We ran r²SCAN+D3(BJ) on CI4 in I-42m and found that its V/N is 37 Å3/atom.
We ran PBEsol on HfTa2SiC4 in P3m1 (cell parameters taken from HfTi2SiC4) and found that its DOS within ~0.2 eV of E_F is 0.186 states/eV per atom.